Simulation summary

HSE06 hybrid DFT run on GaAlSb2 (gallium aluminum antimonide) (P-4m2, tetragonal), Zn replacing Al (ZnAl), an ordered alloy finished: minimum Zn–Sb interatomic distance in charge state -1 = 2.62 Å, Δr(Zn) from the lattice site, q = -1 = 0.01 Å